Simulation summary

Bi$_2$MnO$_6$ (space group P$\bar{3}$1m, #162) was studied in r²SCAN (remark: doubtful: the cell's symmetry or starting geometry may have kept it from a lower structure), where its volume equals 12.5 Å³/atom.
Co$_2$BC (space group P$\bar{6}$m2, #187) was studied in PBEsol, where its calculated density equals 7.322 g/cm3, its avg. NN distance r$_{NN}$ equals 1.971 Å, its cell length a equals 2.760 Å, its c lattice constant equals 19.34 Å and its mean Co-site bond distance (CN = 6) equals 2.001 Å.
BiLi$_3$S$_4$ (space group I4/mmm, #139) was studied in PBEsol, where its volume equals 18.3 Å³/atom.
Within HSE06, HgCd3Se2Te2 (space group P3m1) is found to have a theoretical energy gap of 0.55 eV.